Relaxed structures from a DFT study of the reaction Si-O + HCl → Si-Cl + H-O of one molecule with one Si-O bond in amorphous Si4O5N2

They can include metastable forms, forms that only their symmetry keeps from distorting, and reference structures, such as a clean host or a free molecule. Many lattices were held, and may come from another functional. Learned potentials proposed many of the starting structures, and made any amorphous part.

A cell of the film with the gas or its products, at a minimum along the reaction's path (1 Cl, 1 H, 20 N, 50 O and 40 Si atoms), relaxed in r2SCAN+rVV10:
112
Lattice="11.6007 0.2662 -0.1371 0.2662 11.3805 0.1104 -0.1371 0.1104 11.2703" pbc="T T T"
O 8.363 3.131 0.305
N 5.749 4.07 0.444
O 10.572 6.447 0.514
Si 4.74 7.892 0.469
Si 4.123 3.426 0.605
O 5.851 6.725 0.602
O 3.051 4.633 0.672
Si 2.236 6.024 0.845
O 3.294 7.243 0.793
O 10.108 9.216 1.015
Si 4.362 10.672 1.112
Si 7.142 3.522 1.306
N 8.769 0.223 1.529
O 4.808 9.162 1.458
N 0.146 0.692 1.577
O 5.219 0.21 1.663
O 2.939 11.12 1.729
O 4.064 2.591 1.983
Si 11.092 6.02 1.967
Si 10.225 0.938 2.184
O 10.735 4.434 2.183
Si 9.406 10.047 2.222
N 6.685 2.236 2.292
N 1.221 5.973 2.287
O 8.02 4.476 2.368
Si 1.492 0.15 2.596
Si 5.163 1.548 2.565
Si 7.891 1.153 2.781
N 9.395 2.153 3.002
Si 9.428 3.867 2.987
O 10.157 6.861 2.978
O 10.655 10.801 3.207
N 8.7 9.127 3.444
O 1.838 1.318 3.639
O 1.463 10.174 3.6
O 2.156 3.906 3.794
H 6.79 4.839 3.76
Si 1.751 5.467 3.877
O 4.627 1.151 4.019
O 6.244 8.688 4.031
N 7.517 11.53 3.99
Si 9.695 7.915 4.097
Si 7.329 9.952 4.311
Si 11.725 10.159 4.33
Cl 5.694 4.711 4.442
O 9.642 4.439 4.49
O 3.003 6.31 4.484
Si 1.887 2.567 4.672
N 11.215 8.588 4.745
N 0.446 5.621 5.049
Si 11.059 4.503 5.279
O 8.908 7.193 5.302
N 0.374 2.765 5.427
O 11.599 11.235 5.511
Si 4.259 1.073 5.557
Si 5.865 8.492 5.616
O 4.285 8.263 5.764
N 3.114 2.338 5.883
Si 3.301 7.011 5.935
Si 0.352 7.121 5.943
N 6.745 9.904 6.009
O 3.643 11.121 6.053
O 1.846 7.603 6.371
O 5.567 1.028 6.524
O 6.584 7.293 6.479
Si 8.174 7.237 6.765
N 10.739 4.341 6.962
O 3.934 6.001 7.036
Si 0.058 2.639 7.137
Si 11.66 11.29 7.123
N 11.024 7.206 7.237
Si 6.73 11.135 7.164
O 11.057 1.446 7.45
Si 2.913 2.572 7.576
O 8.748 8.516 7.619
Si 3.113 10.99 7.586
N 8.622 5.885 7.689
O 10.762 10.097 7.717
O 1.555 10.638 7.677
O 8.228 11.604 7.682
Si 10.325 5.703 7.836
O 6.24 4.667 7.856
O 1.395 2.994 7.969
Si 4.685 5.067 8.128
Si 10.319 8.58 8.072
O 3.887 3.683 8.172
O 3.906 9.784 8.287
N 3.146 1.068 8.366
Si 7.648 4.888 8.642
N 6.324 10.692 8.856
O 8.528 3.556 9
Si 7.89 11.276 9.27
O 10.76 5.609 9.388
Si 4.893 10.058 9.547
O 4.666 5.722 9.633
N 10.66 8.342 9.761
O 7.752 1.268 9.99
O 8.82 10.204 10.036
Si 2.956 1.103 10.08
O 7.264 5.61 10.068
Si 8.741 2.515 10.237
O 4.962 8.608 10.271
Si 11.17 6.816 10.382
O 1.353 1.074 10.473
O 10.304 2.048 10.471
O 11.32 10.899 10.625
O 3.563 2.483 10.702
Si 10.207 9.713 10.704
N 4.086 11.081 10.706
Si 5.818 5.624 10.798
O 1.151 6.408 10.83
Si -0.097 0.759 11.092

A cell of the film after the reaction (1 Cl, 1 H, 20 N, 50 O and 40 Si atoms), relaxed in r2SCAN+rVV10:
112
Lattice="11.6007 0.2662 -0.1371 0.2662 11.3805 0.1104 -0.1371 0.1104 11.2703" pbc="T T T"
O 8.271 2.94 0.305
Si 4.728 7.803 0.411
N 5.737 3.989 0.498
Si 4.104 3.359 0.619
O 10.593 6.46 0.569
O 5.865 6.669 0.559
O 3.038 4.572 0.71
Si 2.242 5.974 0.906
O 3.318 7.182 0.878
Si 4.373 10.649 1.033
O 10.066 9.197 1.054
O 4.882 9.13 1.335
Si 7.138 3.43 1.363
O 5.238 0.236 1.512
N 0.14 0.61 1.576
O 2.963 11.036 1.719
N 8.972 11.582 1.763
O 4.048 2.538 2.01
Si 11.087 6.05 2.038
Si 10.218 0.899 2.2
O 10.758 4.461 2.236
O 8.052 4.425 2.323
N 1.226 5.97 2.342
Si 9.378 10.014 2.278
N 6.682 2.198 2.443
Si 5.154 1.482 2.544
Si 1.499 0.07 2.58
H 5.856 9.299 2.711
Si 7.952 1.194 2.986
N 9.465 2.167 3.009
Si 9.439 3.877 3.004
O 10.121 6.878 3.045
O 10.658 10.741 3.233
N 8.611 9.107 3.486
O 1.84 1.26 3.604
O 5.944 9.722 3.576
O 1.466 10.103 3.593
O 2.147 3.855 3.786
Si 1.758 5.417 3.911
O 4.636 0.966 3.965
Cl 6.227 6.881 4.049
Si 9.632 7.917 4.184
N 7.58 0.292 4.279
Si 7.341 10.127 4.314
Si 11.736 10.112 4.35
O 9.641 4.425 4.524
O 3.037 6.216 4.521
Si 1.889 2.503 4.647
N 11.19 8.561 4.798
N 0.453 5.582 5.075
Si 11.067 4.461 5.298
N 0.385 2.718 5.422
O 8.882 7.221 5.433
Si 4.199 0.887 5.49
O 11.665 11.192 5.533
Si 5.931 8.126 5.684
N 3.151 2.241 5.824
O 4.329 8.178 5.822
N 6.793 9.601 5.887
Si 3.315 6.936 5.964
Si 0.354 7.083 5.968
O 3.464 11.024 5.987
O 1.863 7.557 6.369
O 5.489 0.695 6.46
O 6.591 7.215 6.881
Si 8.208 7.191 6.934
N 10.785 4.294 6.989
Si 0.094 2.588 7.136
O 3.951 5.913 7.056
Si 6.723 10.85 7.083
Si 11.658 11.241 7.146
N 11.06 7.16 7.284
O 11.078 1.407 7.462
Si 2.959 2.492 7.518
Si 3.063 10.911 7.559
O 8.202 11.378 7.6
O 10.748 10.055 7.729
N 8.691 5.808 7.774
O 8.782 8.46 7.773
O 1.521 10.557 7.776
O 1.455 2.95 7.928
O 6.292 4.58 7.855
Si 10.389 5.642 7.893
O 3.965 3.566 8.124
Si 4.732 4.97 8.124
Si 10.369 8.534 8.13
O 3.893 9.705 8.202
N 3.141 0.993 8.324
Si 7.688 4.792 8.671
N 6.326 10.475 8.8
O 8.55 3.453 9.019
Si 7.876 11.121 9.201
O 10.831 5.553 9.445
Si 4.854 9.94 9.48
O 4.686 5.587 9.643
N 10.71 8.297 9.81
O 7.723 1.143 9.876
Si 2.937 1.045 10.036
O 7.283 5.487 10.104
O 8.819 10.122 10.051
Si 8.697 2.377 10.234
O 4.833 8.478 10.187
Si 11.206 6.777 10.435
O 1.338 1.014 10.455
O 10.264 1.937 10.494
O 11.325 10.821 10.642
N 4.063 11.001 10.631
O 3.545 2.41 10.71
Si 10.2 9.653 10.741
Si 5.833 5.514 10.815
O 1.185 6.376 10.882
Si -0.105 0.684 11.094

A cell of the film with the gas or its products, at a minimum along the reaction's path (1 Cl, 1 H, 20 N, 50 O and 40 Si atoms), relaxed in r2SCAN+rVV10:
112
Lattice="11.6007 0.2662 -0.1371 0.2662 11.3805 0.1104 -0.1371 0.1104 11.2703" pbc="T T T"
O 8.305 3.058 0.314
N 5.72 4.033 0.469
O 10.567 6.437 0.506
Si 4.717 7.848 0.481
Si 4.102 3.381 0.618
O 5.835 6.691 0.616
O 3.02 4.581 0.677
Si 2.217 5.979 0.845
O 3.278 7.195 0.813
O 10.094 9.206 1.012
Si 4.343 10.638 1.105
Si 7.116 3.494 1.34
O 4.783 9.128 1.458
O 5.208 0.177 1.643
N 0.119 0.653 1.567
O 2.925 11.103 1.716
N 9.004 11.584 1.661
O 4.042 2.55 2.002
Si 11.08 5.985 1.955
O 10.714 4.4 2.144
Si 10.2 0.921 2.185
Si 9.391 10.027 2.227
N 6.653 2.212 2.337
O 8.008 4.457 2.347
N 1.211 5.934 2.289
Si 1.465 0.107 2.577
Si 5.143 1.496 2.571
Si 7.873 1.139 2.823
N 9.383 2.138 3.007
Si 9.401 3.86 2.969
O 10.157 6.835 2.967
O 10.635 10.782 3.223
N 8.688 9.092 3.44
O 1.804 1.263 3.638
O 1.445 10.116 3.561
O 2.131 3.854 3.783
Si 1.748 5.421 3.874
O 4.585 1.065 4.015
O 6.223 8.646 3.996
N 7.488 11.488 4.005
Si 9.685 7.878 4.087
Si 7.312 9.903 4.296
Si 11.722 10.12 4.319
O 9.673 4.47 4.447
O 3.029 6.223 4.492
Si 1.853 2.519 4.662
N 11.2 8.555 4.739
N 0.457 5.59 5.054
Si 11.059 4.481 5.27
O 8.907 7.152 5.294
N 0.346 2.727 5.418
Si 4.179 0.982 5.544
O 11.659 11.185 5.514
Cl 7.553 3.082 5.646
Si 5.849 8.418 5.576
O 4.271 8.206 5.738
N 3.084 2.281 5.875
Si 3.284 6.96 5.935
Si 0.335 7.09 5.938
N 6.721 9.821 5.997
H 6.695 2.211 6.076
O 3.551 11.052 6.06
O 6.567 7.201 6.413
O 1.834 7.574 6.351
O 5.502 0.919 6.515
Si 8.152 7.177 6.744
N 10.72 4.311 6.949
Si 0.015 2.595 7.123
O 3.908 5.977 7.063
Si 11.63 11.246 7.126
N 11 7.171 7.227
Si 6.688 11.024 7.168
O 11.006 1.404 7.429
Si 2.877 2.525 7.571
O 8.705 8.46 7.611
Si 3.058 10.938 7.611
N 8.597 5.843 7.694
O 10.702 10.058 7.682
O 8.174 11.544 7.665
Si 10.302 5.665 7.831
O 1.503 10.594 7.764
O 6.192 4.647 7.893
O 1.356 2.933 7.959
Si 10.279 8.54 8.058
O 3.841 3.646 8.166
Si 4.639 5.034 8.161
O 3.875 9.733 8.283
N 3.124 1.025 8.366
Si 7.618 4.853 8.652
N 6.294 10.615 8.857
O 8.497 3.523 9.016
Si 7.858 11.226 9.261
O 10.748 5.577 9.381
Si 4.856 9.999 9.549
O 4.618 5.674 9.67
N 10.64 8.312 9.746
O 7.713 1.223 9.965
O 8.8 10.166 10.025
Si 2.931 1.065 10.082
O 7.233 5.577 10.08
Si 8.699 2.47 10.244
O 4.918 8.553 10.273
Si 11.161 6.788 10.37
O 1.327 1.047 10.469
O 10.265 2.006 10.47
O 11.302 10.867 10.604
O 3.55 2.434 10.713
Si 10.189 9.681 10.695
N 4.059 11.035 10.699
Si 5.793 5.582 10.819
O 1.142 6.375 10.823
Si 11.474 0.993 10.946

A cell of the film with the gas or its products, at a minimum along the reaction's path (1 Cl, 1 H, 20 N, 50 O and 40 Si atoms), relaxed in r2SCAN+rVV10:
112
Lattice="11.6007 0.2662 -0.1371 0.2662 11.3805 0.1104 -0.1371 0.1104 11.2703" pbc="T T T"
O 8.335 3.053 0.286
N 5.741 4.012 0.45
O 10.572 6.383 0.511
Si 4.732 7.834 0.467
Si 4.119 3.361 0.605
O 5.846 6.671 0.604
O 3.044 4.567 0.667
Si 2.23 5.959 0.84
O 3.289 7.178 0.786
O 10.104 9.166 1.009
Si 4.354 10.615 1.101
Si 7.142 3.471 1.314
O 4.793 9.105 1.453
O 5.217 0.156 1.636
N 0.134 0.635 1.565
N 9.027 11.554 1.638
O 2.933 11.071 1.714
O 4.063 2.538 1.991
Si 11.089 5.957 1.967
Si 10.215 0.894 2.181
O 10.736 4.375 2.2
Si 9.403 9.998 2.217
N 6.675 2.181 2.294
O 8.033 4.431 2.324
N 1.221 5.912 2.284
Si 1.48 0.089 2.58
Si 5.16 1.48 2.56
Si 7.883 1.104 2.784
N 9.384 2.105 3.005
Si 9.402 3.827 2.988
O 10.158 6.81 2.97
O 10.648 10.752 3.206
N 8.696 9.074 3.436
O 1.818 1.252 3.63
O 1.456 10.107 3.578
O 2.148 3.835 3.784
Si 1.752 5.397 3.872
O 4.6 1.052 3.998
O 6.235 8.634 4.01
N 7.503 11.475 3.985
Si 9.691 7.861 4.086
Si 7.323 9.893 4.297
Si 11.724 10.101 4.319
O 9.631 4.39 4.494
O 3.021 6.219 4.482
Si 1.873 2.499 4.663
N 11.211 8.532 4.735
Cl 5.912 4.253 4.776
N 0.446 5.559 5.043
Si 11.052 4.443 5.27
O 8.913 7.143 5.297
N 0.364 2.704 5.42
Si 4.242 0.995 5.54
O 11.615 11.173 5.505
Si 5.862 8.425 5.594
O 4.285 8.189 5.746
N 3.097 2.256 5.873
Si 3.297 6.942 5.925
Si 0.345 7.062 5.93
H 6.26 4.291 6.025
N 6.742 9.831 5.998
O 3.629 11.043 6.05
O 1.843 7.542 6.349
O 6.581 7.216 6.449
O 5.553 0.955 6.506
Si 8.171 7.178 6.751
N 10.736 4.282 6.956
Si 0.052 2.578 7.129
O 3.92 5.955 7.056
Si 6.719 11.064 7.149
Si 11.656 11.227 7.117
N 11.019 7.147 7.228
O 11.051 1.385 7.442
Si 2.905 2.501 7.563
O 8.739 8.449 7.62
Si 3.103 10.921 7.584
N 8.613 5.82 7.674
O 10.749 10.036 7.703
O 1.545 10.571 7.689
O 8.217 11.535 7.665
O 6.227 4.622 7.845
Si 10.321 5.643 7.826
O 1.391 2.934 7.96
Si 4.655 5.012 8.143
Si 10.312 8.519 8.066
O 3.888 3.612 8.156
O 3.896 9.713 8.281
N 3.14 1.003 8.36
Si 7.648 4.838 8.648
N 6.314 10.621 8.841
O 8.507 3.494 8.989
Si 7.882 11.204 9.252
O 10.745 5.552 9.381
Si 4.884 9.992 9.538
O 4.655 5.652 9.645
N 10.657 8.282 9.755
O 7.742 1.198 9.967
O 8.813 10.137 10.023
Si 2.947 1.04 10.074
O 7.248 5.557 10.063
Si 8.725 2.446 10.226
O 4.956 8.544 10.266
Si 11.165 6.756 10.378
O 1.344 1.018 10.463
O 10.291 1.988 10.455
O 11.311 10.842 10.611
O 3.561 2.416 10.703
Si 10.201 9.655 10.696
N 4.075 11.015 10.694
Si 5.809 5.563 10.811
O 1.146 6.342 10.822
Si -0.109 0.703 11.081

A cell of the film after the reaction (1 Cl, 1 H, 20 N, 50 O and 40 Si atoms), relaxed in r2SCAN+rVV10:
112
Lattice="11.6007 0.2662 -0.1371 0.2662 11.3805 0.1104 -0.1371 0.1104 11.2703" pbc="T T T"
O 8.316 3.075 0.295
N 5.722 4.038 0.456
O 10.561 6.367 0.519
Si 4.71 7.855 0.469
Si 4.098 3.398 0.616
O 5.831 6.703 0.598
O 3.032 4.608 0.675
O 3.271 7.214 0.832
Si 2.216 5.992 0.866
O 10.075 9.119 1.018
Si 4.328 10.629 1.113
Si 7.117 3.486 1.322
O 4.811 9.129 1.447
O 5.195 0.194 1.596
N 0.118 0.63 1.577
N 8.996 11.534 1.624
O 2.906 11.036 1.76
O 4.034 2.573 1.998
Si 11.075 5.947 1.979
Si 10.187 0.876 2.168
O 10.716 4.366 2.208
Si 9.374 9.975 2.205
N 6.656 2.174 2.268
N 1.204 5.916 2.304
O 8.002 4.427 2.355
Si 5.129 1.505 2.538
Si 1.457 0.094 2.616
Si 7.857 1.098 2.763
N 9.36 2.09 2.99
Si 9.382 3.815 2.992
O 10.138 6.8 2.976
O 10.636 10.71 3.142
N 8.681 9.063 3.442
O 1.785 1.278 3.636
O 1.424 10.159 3.685
O 2.12 3.831 3.803
O 4.563 0.985 3.947
Si 1.742 5.394 3.888
O 6.222 8.646 4.019
N 7.507 11.483 3.999
Si 9.68 7.85 4.095
Si 7.322 9.898 4.288
Si 11.644 10.114 4.334
O 9.606 4.378 4.498
O 3.021 6.215 4.489
Si 1.83 2.5 4.689
N 11.197 8.523 4.741
Cl 5.574 3.385 5.136
N 0.431 5.554 5.054
Si 11.019 4.447 5.284
O 8.915 7.123 5.309
N 0.322 2.705 5.446
Si 4.486 1.404 5.492
O 11.293 11.196 5.47
Si 5.864 8.432 5.603
O 4.285 8.215 5.755
N 3.005 2.253 5.922
Si 3.301 6.956 5.925
Si 0.35 7.059 5.929
N 6.776 9.825 5.997
O 4.233 11.285 6.227
O 1.845 7.552 6.336
H 6.592 1.839 6.394
O 5.936 1.118 6.518
O 6.608 7.26 6.486
Si 8.205 7.226 6.777
N 10.686 4.288 6.968
O 3.949 5.987 7.049
Si 11.718 11.274 7.024
O 1.71 10.803 7.123
Si 0.03 2.6 7.158
N 11.062 7.142 7.247
Si 6.797 10.963 7.198
O 11.089 1.383 7.481
Si 3.251 11.079 7.489
Si 2.855 2.566 7.599
O 8.841 8.536 7.56
N 8.631 5.899 7.749
O 8.281 11.435 7.741
O 11.035 10.011 7.771
O 6.25 4.646 7.894
Si 10.332 5.66 7.852
O 1.349 3.003 8.004
Si 4.687 5.037 8.131
Si 10.406 8.54 8.064
O 3.876 3.659 8.155
O 3.784 9.789 8.299
N 3.127 1.081 8.402
Si 7.653 4.881 8.681
N 6.274 10.629 8.848
O 8.506 3.518 9.002
Si 7.859 11.191 9.325
O 10.785 5.541 9.397
Si 4.803 10.012 9.541
O 4.658 5.685 9.64
N 10.639 8.276 9.766
O 7.711 1.219 9.97
Si 2.914 1.071 10.099
O 7.263 5.581 10.11
O 8.753 10.111 10.103
Si 8.706 2.467 10.238
O 4.883 8.559 10.25
Si 11.161 6.756 10.394
O 1.309 1.012 10.472
O 10.262 1.984 10.474
O 11.264 10.837 10.638
O 3.516 2.448 10.728
Si 10.173 9.632 10.718
N 4.034 11.038 10.71
Si 5.801 5.587 10.813
O 1.142 6.39 10.847
Si 11.462 0.962 10.96

A cell of the film with the gas or its products, at a minimum along the reaction's path (1 Cl, 1 H, 20 N, 50 O and 40 Si atoms), relaxed in r2SCAN+rVV10:
112
Lattice="11.6007 0.2662 -0.1371 0.2662 11.3805 0.1104 -0.1371 0.1104 11.2703" pbc="T T T"
O 8.352 3.098 0.316
Si 4.803 7.887 0.407
N 5.769 4.068 0.482
Si 4.135 3.421 0.586
O 3.053 4.616 0.633
O 10.615 6.397 0.556
O 5.939 6.753 0.578
O 3.374 7.207 0.744
Si 2.277 6.021 0.846
O 10.016 9.165 1.026
Si 4.327 10.664 1.104
Si 7.166 3.522 1.348
O 4.929 9.187 1.346
O 5.159 0.238 1.65
N 0.131 0.706 1.595
N 8.993 11.59 1.637
O 2.892 11.037 1.779
O 4.064 2.623 1.985
Si 11.151 6.001 2.014
Si 10.194 0.917 2.172
Si 9.344 10.022 2.228
N 6.681 2.24 2.328
O 10.781 4.42 2.25
N 1.292 5.972 2.319
O 8.059 4.468 2.373
Si 1.474 0.218 2.631
Si 5.151 1.569 2.553
Si 7.875 1.14 2.801
N 9.388 2.131 3.015
Si 9.439 3.856 3.015
O 10.219 6.874 2.999
O 10.62 10.753 3.149
Cl 2.967 8.428 3.239
N 8.684 9.093 3.479
O 1.954 1.415 3.568
O 2.146 3.89 3.775
Si 1.805 5.448 3.925
O 1.343 10.482 3.875
O 4.672 1.199 4.026
N 7.505 11.493 3.989
Si 9.721 7.906 4.12
O 6.214 8.666 4.072
H 3.305 9.208 4.201
Si 7.319 9.921 4.332
Si 11.575 10.243 4.416
O 9.666 4.407 4.526
Si 1.925 2.577 4.682
O 3.123 6.045 4.681
N 11.223 8.614 4.786
N 0.465 5.63 5.057
Si 11.091 4.498 5.291
O 8.967 7.15 5.324
N 0.416 2.753 5.458
Si 4.321 1.097 5.561
O 11.13 11.273 5.57
Si 5.896 8.456 5.671
N 3.151 2.334 5.895
O 4.329 8.184 5.88
Si 3.34 6.923 6.036
Si 0.378 7.131 5.956
N 6.756 9.884 6.037
O 3.766 11.103 6.028
O 1.887 7.572 6.372
O 5.63 1.06 6.523
O 6.648 7.253 6.49
Si 8.238 7.223 6.784
N 10.784 4.356 6.978
Si 11.57 11.334 7.12
Si 0.107 2.663 7.174
O 3.957 5.972 7.179
Si 6.74 11.132 7.169
N 11.079 7.218 7.273
O 1.531 10.693 7.31
O 11.101 1.486 7.535
Si 3.089 10.992 7.509
Si 2.946 2.566 7.586
O 8.805 8.532 7.598
N 8.681 5.892 7.736
O 8.236 11.569 7.714
O 6.3 4.659 7.871
Si 10.385 5.71 7.866
O 10.845 10.112 7.878
O 1.451 3.056 7.985
Si 10.359 8.581 8.113
O 3.99 3.599 8.204
Si 4.745 5.009 8.196
N 3.089 1.039 8.35
O 3.796 9.784 8.29
Si 7.705 4.875 8.665
N 6.276 10.694 8.844
O 8.559 3.525 9.008
Si 7.853 11.252 9.292
O 10.818 5.588 9.416
Si 4.835 10.048 9.517
O 4.715 5.663 9.69
N 10.632 8.308 9.804
O 7.713 1.251 9.999
Si 2.922 1.083 10.071
O 7.322 5.579 10.097
O 8.779 10.178 10.056
O 4.943 8.573 10.183
Si 8.725 2.482 10.251
Si 11.187 6.8 10.421
O 1.324 1.048 10.476
O 10.28 2.001 10.484
O 3.56 2.451 10.703
Si 10.161 9.68 10.734
O 11.288 10.858 10.698
N 4.034 11.058 10.698
Si 5.882 5.604 10.834
O 1.173 6.447 10.858
Si -0.119 0.729 11.115

A cell of the film after the reaction (1 Cl, 1 H, 20 N, 50 O and 40 Si atoms), relaxed in r2SCAN+rVV10:
112
Lattice="11.6007 0.2662 -0.1371 0.2662 11.3805 0.1104 -0.1371 0.1104 11.2703" pbc="T T T"
O 8.461 3.179 0.21
N 5.823 4.079 0.328
Si 4.173 3.517 0.482
O 3.12 4.739 0.505
O 10.615 6.372 0.505
O 5.865 6.695 0.534
Si 4.798 7.913 0.526
Si 2.278 6.083 0.833
O 3.336 7.312 0.899
O 10.157 9.192 1.029
Si 7.229 3.553 1.199
Si 4.349 10.69 1.176
O 4.948 9.212 1.49
N 0.109 0.637 1.577
O 2.817 10.899 1.645
N 9.067 11.556 1.629
O 4.984 0.377 1.822
O 4.076 2.801 1.913
Si 11.136 5.961 1.964
N 6.752 2.205 2.066
Si 10.214 0.923 2.219
O 10.768 4.385 2.217
Si 9.453 10.021 2.237
O 8.053 4.476 2.305
N 1.274 5.902 2.273
Si 5.191 1.808 2.523
Si 1.463 0.074 2.552
Si 7.857 1.104 2.71
N 9.353 2.132 3.003
Si 9.411 3.852 2.984
O 10.221 6.841 2.962
O 10.629 10.826 3.312
N 8.737 9.089 3.438
O 1.894 1.325 3.467
O 1.421 10.174 3.644
O 2.233 3.859 3.876
Si 1.802 5.414 3.87
N 7.432 11.467 3.893
O 6.311 8.548 4.015
O 5.038 2.037 4.111
Si 9.738 7.88 4.085
Si 7.341 9.88 4.271
Cl 4.366 10.752 4.338
O 3.066 6.28 4.44
Si 11.72 10.163 4.42
O 9.649 4.424 4.489
Si 1.874 2.459 4.624
N 11.238 8.564 4.758
N 0.487 5.59 5.029
Si 11.089 4.471 5.238
Si 4.43 1.115 5.267
O 8.946 7.155 5.28
N 0.353 2.692 5.356
Si 5.932 8.37 5.594
O 11.67 11.152 5.677
N 3.045 1.987 5.823
O 4.335 8.191 5.816
Si 3.334 6.925 5.919
Si 0.373 7.088 5.939
N 6.829 9.77 5.998
H 3.232 9.892 5.963
O 2.674 10.597 6.327
O 6.603 7.124 6.415
O 1.888 7.53 6.366
O 5.417 0.78 6.498
Si 8.193 7.124 6.725
N 10.827 4.327 6.929
O 3.966 5.861 6.954
Si 0.038 2.572 7.075
N 11.026 7.192 7.227
Si 6.701 10.994 7.158
Si 11.508 11.27 7.284
O 10.881 1.468 7.411
Si 2.926 2.359 7.5
N 8.672 5.769 7.611
O 8.672 8.374 7.665
O 10.53 10.066 7.695
O 8.163 11.564 7.675
O 6.273 4.534 7.772
Si 10.375 5.662 7.816
O 1.416 2.831 7.871
Si 2.761 10.824 7.91
O 3.926 3.511 7.996
Si 4.711 4.911 8.038
Si 10.244 8.523 8.078
O 1.208 10.706 8.335
N 3.108 0.938 8.415
O 3.747 9.691 8.472
Si 7.677 4.803 8.559
N 6.289 10.613 8.847
O 8.556 3.477 8.918
Si 7.851 11.239 9.271
O 10.822 5.598 9.369
O 4.685 5.619 9.52
Si 4.864 10.051 9.602
N 10.624 8.316 9.761
O 7.286 5.615 9.938
O 7.742 1.24 9.979
Si 2.976 1.111 10.124
O 8.789 10.181 10.058
Si 8.775 2.47 10.178
O 4.984 8.611 10.323
O 10.329 1.997 10.413
Si 11.193 6.813 10.378
O 1.387 1.084 10.564
O 3.593 2.529 10.631
O 11.312 10.87 10.618
Si 5.85 5.628 10.688
Si 10.195 9.694 10.706
O 1.181 6.531 10.84
N 4.16 11.127 10.772
Si -0.092 0.721 11.094

A cell of the film with the gas or its products, at a minimum along the reaction's path (1 Cl, 1 H, 20 N, 50 O and 40 Si atoms), relaxed in r2SCAN+rVV10:
112
Lattice="11.5754 -0.0399 0.2041 -0.0436 11.2367 -0.0769 0.205 -0.0752 11.602" pbc="T T T"
Si 11.449 6.272 0.25
O 3.17 8.767 0.24
N 1.114 5.129 0.265
O 4.812 6.013 0.333
O 0.631 7.745 0.345
O 8.928 7.997 0.44
O 8.928 1.257 0.535
Si 10.384 0.546 0.696
O 6.287 0.993 1
Si 1.946 8.3 1.177
O 6.055 8.768 1.374
N 10.272 5.961 1.534
Si 2.41 0.093 1.752
Si 4.144 6.008 1.816
Si 1.803 5.389 1.889
N 2.638 6.889 1.897
Si 9.444 7.472 1.886
N 1.449 9.816 1.926
O 11.103 3.137 2.018
O 3.949 11.097 2.021
N 3.246 4.474 2.167
N 10.958 0.373 2.316
Si 5.298 0.822 2.281
N 1.901 1.647 2.436
O 10.482 8.673 2.401
Si 10.693 4.641 2.603
Si 0.173 1.884 2.667
O 4.656 2.25 2.716
O 5.356 6.591 2.737
Si 6.402 7.853 2.671
Si 11.431 9.976 2.715
Si 3.172 2.889 2.945
N 8.08 7.319 2.898
N 0.599 5.299 3.107
O 6.183 0.144 3.437
O 9.636 4.286 3.809
Cl 3.383 8.607 4.082
N 6.521 8.761 4.155
O 11.566 10.072 4.334
N 11.42 2.33 4.511
Si 8.053 8.023 4.479
N 2.743 3.064 4.604
O 9.11 9.221 4.607
Si 6.274 10.37 4.606
Si 0.519 5.81 4.746
O 8.676 1.96 4.808
Si 9.862 3.071 4.882
H 3.787 9.448 4.976
Si 1.125 2.979 5.263
O 10.586 6.443 5.308
Si 10.344 9.925 5.356
N 1.298 7.079 5.565
O 5.003 10.483 5.618
O 7.414 11.009 5.568
O 0.69 4.494 5.672
O 8.087 6.999 5.723
O 10.017 0.108 6.047
Si 8.579 0.846 6.01
O 4.577 1.746 6.162
Si 3.318 2.744 6.206
O 9.822 3.566 6.437
Si 11.283 7.442 6.421
O 10.693 8.923 6.547
N 1.708 2.28 6.724
Si 4.835 0.333 6.876
O 3.774 3.914 7.235
Si 1.835 7.224 7.179
O 2.539 8.669 7.2
Si 7.966 6.672 7.293
O 7.172 5.286 7.55
O 3.454 11.089 7.538
N 8.442 1.54 7.564
N 0.238 7.247 7.843
Si 9.562 2.827 7.878
O 2.791 6.161 7.85
O 7.086 7.88 7.883
O 6.024 0.398 7.963
O 9.363 6.586 8.111
Si 3.4 9.599 8.142
Si 1.033 2.449 8.294
O 4.914 9.066 8.315
O 10.981 2.329 8.445
O 6.332 2.941 8.434
Si 2.983 4.677 8.426
Si 7.046 1.487 8.558
Si 7.214 4.248 8.797
O 8.783 3.784 8.949
Si 5.869 7.933 8.918
N 1.538 3.927 9.032
Si 10.512 7.193 9.129
O 1.624 1.233 9.222
O 5.029 6.593 9.176
O 2.767 9.674 9.596
O 9.835 8.589 9.676
N 3.667 4.657 10.013
O 7.386 1.267 10.123
O 6.566 4.824 10.165
Si 5.083 5.497 10.387
O 10.928 6.266 10.409
O 6.5 8.121 10.393
Si 2.164 4.104 10.675
Si 1.695 1.266 10.84
Si 3.513 10.04 10.971
O 5.135 10.246 10.992
Si 9.312 9.219 11.088
O 2.357 2.656 11.344
N 7.855 10.153 11.271
O 11.709 1.283 11.486
Si 6.388 9.298 11.472
N 2.646 0.108 11.627
Si 7.718 0.612 11.563
O 10.484 10.211 11.6
